transition-state theory on HSE06-D3(BJ)//r2SCAN+rVV10 (no better than guessing on published processes) gives the initial uptake of bis(acetylacetonato)dicarbonylruthenium with no inhibitor on model native CuO_x surface (Cu₂O(100), 5.6 bridge-bonded OH per nm²) relative to an amorphous SiO₂ surface (4.1 OH per nm²) (at 10 Pa precursor) (remark: r2SCAN+rVV10 missed its lab check on sticking probabilities; first steps on ideal surfaces, not a film's selectivity; one patch of a glass that a learned potential made; the slab has a lower form; this approach missed its lab check on selectivity; uptake on SiO2 is rough; uptake on oxidised Cu is rough) a base-10 logarithm of the oxidized-Cu-to-SiO₂ uptake rate ratio at 250 °C of 2.5 and a base-10 logarithm of the oxidized-Cu-to-SiO₂ uptake rate ratio at 350 °C of 1.3.